formula & system & functional & remark & result \\
\hline
amorphous In-Ga-O with In:Ga = 1:2 & O atom (bonded to 3 Ga; 3.38 Å from the defect) at interstitial H (charge -1; as H on metal; nearest metals Ga at 1.6 Å, Ga at 1.8 Å, Ga at 2.9 Å, Ga at 3.1 Å and In at 3.2 Å) & r2SCAN meta-GGA & not checked against measurements; a learned potential made the glass; usually not the lowest form at this charge; includes a lasting rearrangement of the glass; without the cell's charged background, about 0.2 eV higher per unit of positive charge; with the core hole its sign may differ & O 1s binding energy shift without final-state effects, relative to the O average in the defect-free film -0.10 eV; initial-state contribution to the O 1s binding energy shift, referenced to the same atom with no defect present -0.11 eV \\
amorphous In-Zn-O with In:Zn = 5:1 & O vacancy holding one H (charge -1; with two electrons trapped on metals) & r2SCAN meta-GGA & not checked against measurements; a learned potential made the glass; without the cell's charged background, about 0.2 eV higher per unit of positive charge; with the core hole its sign may differ; most sites may ionize in a larger cell; some sites aren't minima in HSE06; most sites are probably less stable than at charge +1 & initial-state O 1s ⟨E$_{B}$(with defect) − E$_{B}$(without defect)⟩ over the same O atoms within 4 Å of the defect (average of 13 sites) -0.06 eV; O 1s core-level shift ΔE$_{B}$ in the initial-state approximation, averaged over all O within 4 Å of the defect and referenced to those atoms without the defect (lowest value among 13 sites) -0.14 eV; O 1s core-level shift ΔE$_{B}$ in the initial-state approximation, averaged over all O within 4 Å of the defect and referenced to those atoms without the defect (highest value among 13 sites) 0.07 eV \\
amorphous In-Ga-Zn oxide (In:Ga:Zn = 5:1:6) & O atom (bonded to 1 In and 3 Zn; to 2 In and 2 Zn without the defect; 1.55 Å from the defect) at an O vacancy with one H 3.3 Å away (charge -1; as H on metal; the missing O was bonded to 2 In and 2 Zn; the metals nearest to the vacant site are In at 1.6 Å, Zn at 1.8 Å, Zn at 2.0 Å, Zn at 2.3 Å and Zn at 3.6 Å) & r2SCAN meta-GGA & not checked against measurements; a learned potential made the glass; it may ionize in a larger cell; metals trap two of the electrons, and in HSE06 such forms are almost never as stable as charge +1; without the cell's charged background, about 0.2 eV higher per unit of positive charge; with the core hole its sign may differ & O 1s binding energy shift without final-state effects, relative to the O average in the defect-free film -0.17 eV; initial-state contribution to the O 1s binding energy shift, referenced to the same atom with no defect present 0.18 eV \\
amorphous In-Ga-O with In:Ga = 2:1 & O atom (bonded to 2 In and 2 Ga; 3.65 Å from the defect) at interstitial H (charge -1; as a hydroxyl; nearest metals Ga at 2.3 Å, Ga at 2.4 Å, In at 2.6 Å, In at 2.8 Å and Ga at 3.0 Å) & r2SCAN meta-GGA & not checked against measurements; a learned potential made the glass; it may ionize in a larger cell; metals trap two of the electrons, and in HSE06 such forms are almost never as stable as charge +1; includes a lasting rearrangement of the glass; without the cell's charged background, about 0.2 eV higher per unit of positive charge; with the core hole its sign may differ & O 1s binding energy shift without final-state effects, relative to the O average in the defect-free film -0.17 eV; initial-state contribution to the O 1s binding energy shift, referenced to the same atom with no defect present -0.11 eV \\
amorphous In-Zn oxide (In:Zn = 1:2) & O atom (bonded to 1 In and 3 Zn; 2.82 Å from the defect) at an O vacancy (charge +2; the missing O was bonded to 2 In and 2 Zn; nearest metals Zn at 2.2 Å, Zn at 2.7 Å, In at 2.8 Å, In at 3.0 Å and Zn at 3.1 Å) & r2SCAN meta-GGA & not checked against measurements; a learned potential made the glass; without the cell's charged background, about 0.2 eV higher per unit of positive charge; with the core hole its sign may differ & O 1s binding energy shift without final-state effects, relative to the O average in the defect-free film 0.29 eV; initial-state contribution to the O 1s binding energy shift, referenced to the same atom with no defect present 0.31 eV \\
amorphous In-Ga-Zn-O (In:Ga:Zn = 3:1:1) & O atom (neighbours In at 2.20 Å (which has 6 O), In at 2.22 Å (6 O), In at 2.23 Å (5 O), In at 2.28 Å (5 O); 2.51 Å from the defect) at interstitial H (charge -1; as H on metal; nearest metals In at 1.9 Å, In at 1.9 Å, Ga at 3.2 Å, Ga at 3.3 Å and Ga at 3.3 Å) & r2SCAN meta-GGA & not checked against measurements; a learned potential made the glass; usually not the lowest form at this charge; without the cell's charged background, about 0.2 eV higher per unit of positive charge; with the core hole its sign may differ & O 1s binding energy shift without final-state effects, relative to the O average in the defect-free film -0.19 eV; initial-state contribution to the O 1s binding energy shift, referenced to the same atom with no defect present -0.59 eV \\
amorphous Ga-Zn-O with Ga:Zn = 1:2 & O atom (bonded to 1 Ga and 2 Zn; 3.65 Å from the defect) at an O vacancy holding one H (charge +1; as H on metal; the missing O was bonded to 1 Ga and 2 Zn; nearest metals Ga at 1.8 Å, Zn at 1.9 Å, Zn at 2.6 Å, Zn at 3.4 Å and Ga at 3.4 Å) & r2SCAN meta-GGA & not checked against measurements; a learned potential made the glass; without the cell's charged background, about 0.2 eV higher per unit of positive charge; with the core hole its sign may differ & O 1s binding energy shift without final-state effects, relative to the O average in the defect-free film 0.20 eV; initial-state contribution to the O 1s binding energy shift, referenced to the same atom with no defect present 0.07 eV \\
amorphous In-Ga-Zn-O (In:Ga:Zn = 2:3:1) & O atom (bonded to 2 In and 1 Ga; 3.50 Å from the defect) at an O vacancy (charge 0; the missing O was bonded to 2 In and 2 Ga; nearest metals In at 1.9 Å, Ga at 1.9 Å, Ga at 2.4 Å, In at 2.4 Å and In at 3.6 Å) & r2SCAN meta-GGA & not checked against measurements; a learned potential made the glass; with the core hole its sign may differ & O 1s binding energy shift without final-state effects, relative to the O average in the defect-free film -0.47 eV; initial-state contribution to the O 1s binding energy shift, referenced to the same atom with no defect present -0.10 eV \\
amorphous In-Ga-O with In:Ga = 1:5 & O atom (bonded to 1 In and 3 Ga; 2.81 Å from the defect) at an O vacancy holding one H (charge +1; as H on metal; the missing O was bonded to 1 In and 2 Ga; nearest metals Ga at 2.0 Å, In at 2.1 Å, Ga at 3.0 Å, Ga at 3.1 Å and Ga at 3.6 Å) & r2SCAN meta-GGA & not checked against measurements; a learned potential made the glass; without the cell's charged background, about 0.2 eV higher per unit of positive charge; with the core hole its sign may differ & O 1s binding energy shift without final-state effects, relative to the O average in the defect-free film 0.83 eV; initial-state contribution to the O 1s binding energy shift, referenced to the same atom with no defect present 0.02 eV \\
amorphous In-Ga oxide (In:Ga = 3:1) & O atom (bonded to 4 In; 2.48 Å from the defect) at an O vacancy (charge +2; the missing O was bonded to 4 In; nearest metals In at 2.2 Å, In at 2.4 Å, In at 2.7 Å, In at 2.7 Å and In at 3.3 Å) & r2SCAN meta-GGA & not checked against measurements; a learned potential made the glass; includes a lasting rearrangement of the glass; without the cell's charged background, about 0.2 eV higher per unit of positive charge; with the core hole its sign may differ & O 1s binding energy shift without final-state effects, relative to the O average in the defect-free film 0.84 eV; initial-state contribution to the O 1s binding energy shift, referenced to the same atom with no defect present 0.48 eV \\
amorphous In$_{2}$O$_{3}$ (a-In$_{2}$O$_{3}$) & O atom (bonded to 3 In; 3.75 Å from the defect) at an O vacancy holding one H (charge +1; as H on metal; the missing O was bonded to 4 In; nearest metals In at 2.0 Å, In at 2.3 Å, In at 2.4 Å, In at 2.8 Å and In at 4.0 Å) & r2SCAN meta-GGA & not checked against measurements; a learned potential made the glass; without the cell's charged background, about 0.2 eV higher per unit of positive charge; with the core hole its sign may differ & O 1s binding energy shift without final-state effects, relative to the O average in the defect-free film 0.00 eV; initial-state contribution to the O 1s binding energy shift, referenced to the same atom with no defect present -0.04 eV \\
amorphous InGaZnO$_{4}$ (a-InGaZnO$_{4}$) & O atom (bonded to 2 In and 1 Zn; 3.52 Å from the defect) at an O vacancy with one H 3.5 Å away (charge -1; as H on metal; the missing O was bonded to 3 In and 1 Zn; the metals nearest to the vacant site are Zn at 1.5 Å, Zn at 1.7 Å, Zn at 1.8 Å, Zn at 2.4 Å and Zn at 3.2 Å) & r2SCAN meta-GGA & not checked against measurements; a learned potential made the glass; metals trap two of the electrons, and in HSE06 such forms are almost never as stable as charge +1; includes a lasting rearrangement of the glass; without the cell's charged background, about 0.2 eV higher per unit of positive charge; with the core hole its sign may differ & O 1s binding energy shift without final-state effects, relative to the O average in the defect-free film -0.46 eV; initial-state contribution to the O 1s binding energy shift, referenced to the same atom with no defect present 0.16 eV \\
amorphous In-Ga-Zn-O (In:Ga:Zn = 1:2:1) & O atom (bonded to 4 In; 3.53 Å from the defect) at interstitial H (charge -1; as a hydroxyl; nearest metals Zn at 2.3 Å, Ga at 2.6 Å, In at 2.7 Å, In at 2.7 Å and In at 2.8 Å) & r2SCAN meta-GGA & not checked against measurements; a learned potential made the glass; metals trap two of the electrons, and in HSE06 such forms are almost never as stable as charge +1; includes a lasting rearrangement of the glass; without the cell's charged background, about 0.2 eV higher per unit of positive charge; with the core hole its sign may differ & O 1s binding energy shift without final-state effects, relative to the O average in the defect-free film 0.00 eV; initial-state contribution to the O 1s binding energy shift, referenced to the same atom with no defect present -0.02 eV \\
amorphous In-Ga-Zn-O (In:Ga:Zn = 1:4:1) & O atom (neighbours Ga at 1.84 Å (which has 4 O), Ga at 1.87 Å (4 O), Zn at 2.00 Å (4 O), In at 2.34 Å (5 O)), defect-free, melt-quenched sample 5 & r2SCAN meta-GGA & not checked against measurements; a learned potential made the glass & O 1s binding energy shift without final-state effects, relative to the O average in the defect-free film 0.86 eV \\
amorphous In-Ga-Zn-O (In:Ga:Zn = 2:1:1) & O atom (bonded to 4 In; 2.87 Å from the defect) at an O vacancy holding two H (charge 0; as two H on metals; the missing O was bonded to 1 In, 2 Ga and 1 Zn; nearest metals Ga at 1.7 Å, Zn at 1.8 Å, In at 2.2 Å, Ga at 3.1 Å and In at 3.7 Å) & r2SCAN meta-GGA & not checked against measurements; a learned potential made the glass; with the core hole its sign may differ & O 1s binding energy shift without final-state effects, relative to the O average in the defect-free film -0.03 eV; initial-state contribution to the O 1s binding energy shift, referenced to the same atom with no defect present 0.12 eV \\
amorphous In-Zn-O with In:Zn = 1:5 & O vacancy holding one H (charge +1) & r2SCAN meta-GGA & not checked against measurements; a learned potential made the glass; without the cell's charged background, about 0.2 eV higher per unit of positive charge; with the core hole its sign may differ; some sites include a lasting rearrangement of the glass & initial-state O 1s ⟨E$_{B}$(with defect) − E$_{B}$(without defect)⟩ over the same O atoms within 4 Å of the defect (average of 19 sites) 0.09 eV; O 1s core-level shift ΔE$_{B}$ in the initial-state approximation, averaged over all O within 4 Å of the defect and referenced to those atoms without the defect (lowest value among 19 sites) -0.21 eV; O 1s core-level shift ΔE$_{B}$ in the initial-state approximation, averaged over all O within 4 Å of the defect and referenced to those atoms without the defect (highest value among 19 sites) 0.24 eV \\